compound  system  theory  remark  result
a-InGaZnO4 model prepared by cooling at 270 K/ps  O atom (bonded to 2 In and 1 Ga; 3.63 Å from the defect) at an O vacancy holding one H (charge +1; as H on metal; the missing O was bonded to 2 In and 2 Ga; nearest metals Ga at 1.8 Å, In at 2.1 Å, Ga at 2.3 Å, In at 2.5 Å and In at 3.6 Å)  LAK on r2SCAN geometries  such values missed their lab check; a learned potential made the glass  ¹⁷O QCC (C_Q) 4.71 MHz
a-In–Ga–Zn–O with cation ratio In:Ga:Zn = 2:1:1  O atom (bonded to 2 In and 1 Ga; 3.14 Å from the defect) at interstitial H (charge -1; as a hydroxyl; nearest metals Ga at 2.4 Å, In at 2.5 Å, In at 2.6 Å, Zn at 2.7 Å and In at 3.0 Å)  r2SCAN  such values missed their lab check; a learned potential made the glass; it may ionize in a larger cell; metals trap two of the electrons, and in HSE06 such forms are almost never as stable as charge +1  ¹⁷O QCC (C_Q) 5.16 MHz; electric field gradient asymmetry parameter 0.71
amorphous In-Ga oxide (In:Ga = 1:5)  O atom (bonded to 2 In and 2 Ga; 2.47 Å from the defect) at interstitial H (charge -1; as H on metal; nearest metals Ga at 1.6 Å, Ga at 2.0 Å, Ga at 2.4 Å, In at 3.1 Å and Ga at 3.2 Å)  HSE06 on r2SCAN geometries  such values missed their lab check; a learned potential made the glass; usually not the lowest form at this charge  ¹⁷O QCC (C_Q) -3.00 MHz
a-In–Ga–Zn–O with cation ratio In:Ga:Zn = 5:1:3  O atom (bonded to 2 In and 2 Zn; 3.97 Å from the defect) at interstitial H (charge +1; as a hydroxyl; nearest metals Ga at 2.4 Å, Zn at 2.5 Å, Zn at 2.6 Å, Zn at 3.1 Å and Ga at 3.2 Å)  r2SCAN  such values missed their lab check; a learned potential made the glass; includes a lasting rearrangement of the glass  ¹⁷O QCC (C_Q) 1.78 MHz; electric field gradient asymmetry parameter 0.77
amorphous In-Ga-Zn oxide (In:Ga:Zn = 5:1:6)  O atom (bonded to 3 In and 1 Zn; 3.00 Å from the defect) at an O vacancy holding one H (charge -1; as H on metal; the missing O was bonded to 2 In and 2 Zn; nearest metals In at 1.6 Å, In at 1.9 Å, In at 2.5 Å, Zn at 2.5 Å and Zn at 2.8 Å)  r2SCAN  such values missed their lab check; a learned potential made the glass; it may ionize in a larger cell; metals trap two of the electrons, and in HSE06 such forms are almost never as stable as charge +1; includes a lasting rearrangement of the glass; the sign means little, as η is near 1  ¹⁷O QCC (C_Q) 2.48 MHz; electric field gradient asymmetry parameter 0.94
amorphous In-Ga-Zn oxide (In:Ga:Zn = 3:1:2)  O atom (bonded to 2 In and 1 Ga; to 3 In and 1 Ga without the defect; 2.53 Å from the defect) at an O vacancy (charge +2; the missing O was bonded to 3 In and 1 Ga; nearest metals Ga at 2.2 Å, In at 2.3 Å, In at 2.4 Å, In at 2.5 Å and Zn at 3.2 Å)  LAK on r2SCAN geometries  such values missed their lab check; a learned potential made the glass  ¹⁷O QCC (C_Q) 4.46 MHz
a-In–Ga–Zn–O with cation ratio In:Ga:Zn = 2:1:2  O atom (bonded to 1 In and 2 Zn; 3.34 Å from the defect) at an O vacancy (charge 0; the missing O was bonded to 1 In, 1 Ga and 1 Zn; nearest metals Ga at 1.5 Å, Zn at 1.6 Å, In at 2.2 Å, Zn at 3.3 Å and Zn at 3.4 Å)  HSE06 on r2SCAN geometries  such values missed their lab check; a learned potential made the glass  ¹⁷O QCC (C_Q) 3.60 MHz
amorphous oxide of In and Zn in the atomic ratio 2:1  O atom (bonded to 4 In; 3.42 Å from the defect) at interstitial H (charge -1; as a hydroxyl; nearest metals In at 2.3 Å, Zn at 2.3 Å, In at 2.4 Å, In at 2.5 Å and In at 2.9 Å)  LAK on r2SCAN geometries  such values missed their lab check; a learned potential made the glass; it may ionize in a larger cell; metals trap two of the electrons, and in HSE06 such forms are almost never as stable as charge +1; includes a lasting rearrangement of the glass  ¹⁷O QCC (C_Q) -2.16 MHz
amorphous oxide of Ga and Zn in the atomic ratio 5:1  O atom (bonded to 3 Ga; 2.94 Å from the defect) at interstitial H (charge -1; as H on metal; nearest metals Ga at 1.6 Å, Ga at 2.1 Å, Ga at 3.0 Å, Ga at 3.1 Å and Zn at 3.3 Å)  HSE06 on r2SCAN geometries  such values missed their lab check; a learned potential made the glass; usually not the lowest form at this charge; includes a lasting rearrangement of the glass  ¹⁷O QCC (C_Q) 5.87 MHz
a-In–Ga–Zn–O with cation ratio In:Ga:Zn = 1:1:2  O atom (bonded to 2 In and 2 Zn; 3.83 Å from the defect) at an O vacancy (charge 0; the missing O was bonded to 1 In, 1 Ga and 2 Zn; nearest metals Zn at 1.6 Å, In at 1.9 Å, Zn at 2.3 Å, Ga at 2.5 Å and Zn at 3.2 Å)  r2SCAN  such values missed their lab check; a learned potential made the glass; it may ionize in a larger cell; includes a lasting rearrangement of the glass  ¹⁷O QCC (C_Q) -2.13 MHz; electric field gradient asymmetry parameter 0.77
amorphous In-Zn oxide (In:Zn = 1:1)  O atom (bonded to 2 In and 1 Zn; to 3 In and 1 Zn without the defect; 3.63 Å from the defect) at an O vacancy holding one H (charge -1; as H on metal; the missing O was bonded to 2 In and 1 Zn; nearest metals In at 1.6 Å, In at 1.8 Å, Zn at 2.3 Å, In at 3.2 Å and In at 3.3 Å)  HSE06 on r2SCAN geometries  such values missed their lab check; a learned potential made the glass; the structure isn't a minimum in HSE06; it may ionize in a larger cell; metals trap two of the electrons, and in HSE06 such forms are almost never as stable as charge +1; the sign means little, as η is near 1  ¹⁷O QCC (C_Q) -3.64 MHz
amorphous Ga2O3  O atom (bonded to 3 Ga at 1.85 to 1.93 Å) (the higher in coupling of 2 such), defect-free, quenched sample 3  HSE06 on r2SCAN geometries  such values missed their lab check; a learned potential made the glass  ¹⁷O QCC (C_Q) 6.07 MHz